Calculated properties

InRbS2 (R-3m) was studied in PET-OMat-S (machine-learned potential) (remark: without LO-TO splitting), where its top optical phonon equals 266 cm-1.

Within optB88-vdW, Cd3SbI3 (Pm-3m) (remark: without LO-TO splitting) is found to have a top optical phonon of 110 cm-1.

Within vdW-DF2, BiZrSc (I4/mmm) (remark: without LO-TO splitting) is found to have a top optical phonon of 183 cm-1.

In4Sb3PS4 (Cm) was studied in PET-OMAD-S (machine-learned potential) (remark: without LO-TO splitting), where its top optical phonon equals 308 cm-1.

Within HSE06, CaCo2Ga2 (I4/mmm) (remark: without LO-TO splitting) is found to have a top optical phonon of 307 cm-1.

Within PET-OMat-S+D3(BJ) (machine-learned potential), C10H12Br2CuN4O2 (P-1) (at 4 GPa) (remark: without LO-TO splitting) is found to have a top optical phonon of 3175 cm-1.

Pt5ScAs (P4/mmm) was studied in PBEsol (remark: without LO-TO splitting), where its top optical phonon equals 272 cm-1.

Within PET-OMat-S (machine-learned potential), In4GaP3As2 (Imm2) (remark: without LO-TO splitting) is found to have a top optical phonon of 331 cm-1.

Within PET-OMat-S (machine-learned potential), Rh2CoNiAl4 (R-3m) (remark: without LO-TO splitting) is found to have a top optical phonon of 330 cm-1.

Within MACE-MPA-0 (machine-learned potential), BiLa6SbSe6 (Cm) (remark: without LO-TO splitting) is found to have a top optical phonon of 172 cm-1.

Within PBEsol, Sn4TiZr4Sc (P4/m) (remark: without LO-TO splitting) is found to have a top optical phonon of 248 cm-1.

Sc8AsP3S4 (R-3m) was studied in PET-OMAD-S (machine-learned potential) (remark: without LO-TO splitting), where its top optical phonon equals 360 cm-1.